Crystal, Space group, Case, Functional, Remark, Result
the Σ17 (334)[1-10] symmetric tilt grain boundary in fcc Al, -, -, r2SCAN, -, radius of the largest sphere that contains no nucleus 2.29 Å
"AlN(0001), with NH2 on three in four of the top Al atoms and NH3 on the rest", -, "reaction N-H* + Hf(MeCp)2Me(OMe) → N-Hf(MeCp)2Me* + MeOH (with that N pulled off the surface, so that the unit has no bond to the surface; Hf(MeCp)2Me(OMe) = methoxo(methyl)bis(methylcyclopentadienyl)hafnium), 1.00 nm² cell", HSE06-D3(BJ)//r2SCAN+rVV10, "not checked against measurements; a product has no bond to the surface, and might desorb; the polar slab has an unscreened field", ΔEr for forming the adsorbed products from the non-interacting reactants 1.17 eV; ΔEr for non-interacting reactants going to non-interacting products 1.64 eV; gaseous product desorption energy 0.47 eV
tantalum phosphide (TaP), I4₁md, "free-standing [110] NW (diameter 0.65 nm), wire stoichiometry Ta₅P₅, 10 atoms in the 1D unit cell", RPBE on rescaled r2SCAN geometries, not checked against measurements; partly reconstructed from the ideal cut, energy ΔE above the bulk crystalline phase (T = 0 K) 0.841 eV atom⁻¹; excess energy per unit nominal surface area at 0 K 1.38 J/m²
"tricarbonyl(2,3-dimethylbutadiene)ruthenium adsorbed on bare β-Mo2N(001)", -, "coverage 0.69 per nm², intact", r2SCAN+rVV10, "partly dissociated, with a bond stretched by over 18%; the surface is metastable, as it has a lower form", shortest Ru-Mo bond length between adsorbate and surface 2.62 Å; shortest C-Mo bond length between adsorbate and surface 2.12 Å; shortest O-Mo bond length between adsorbate and surface 2.14 Å; shortest Ru-N bond length between adsorbate and surface 2.36 Å; maximum adsorption-induced Ru–C bond length change 1.697 Å; maximum adsorption-induced C–O bond length change 0.194 Å